When a fourfold-coordinated vacancy adjacent to one Mg dopant in polar HfO2 at Δμ(O) = −4.5 eV is calculated with r²SCAN (Freysoldt), the trap depth E_t for the first electron is 1.71 eV, the photoionization energy of the first trapped electron is 2.83 eV, the effective correlation energy U is 0.350 eV and the BE is 1.21 eV.
We ran DFT-HSE06 on complex of a 4-fold coordinated vacancy with neighboring Sn and Sc atoms in Y2O3 for Δμ(O) = −4 eV and found that its trap depth E_t for the first electron is 3.08 eV and its photoionization energy of the first trapped electron is 4.63 eV.
When fourfold F beside Ge and Sr in ZrO2 at Δμ(O) = −1.7 eV is calculated with DFT-HSE06, the trap depth E_t for the first electron is 1.25 eV and the photoionization energy of the first trapped electron is 2.71 eV.